Calculations on InYSe3 (P3m1) with DFT (LDA) (remark: doubtful: it includes the strain energy of another functional's geometry) yield a formation energy per atom of -1.17 eV per atom.
With DFT-r2SCAN, we obtain for Y3PSe2 (P-3m1) a formation energy per atom of -2.05 eV per atom.